First-principles data

[r2SCAN+U] RbNaPu2I8 [P2/m]: I 5p-band center vs. VBM (occupied states) = -1.39 eV
[r2SCAN meta-GGA] Cu2HgSiSe3S [Cm]: Se 4p-band center vs. VBM (occupied states) = -3.71 eV, S 3p orbital occupancy per atom = 4.8, S 3p-band center vs. VBM (occupied states) = -4.30 eV